InGa2Se2S (space group P1) by HSE06 → calculated Eg^dir 1.82 eV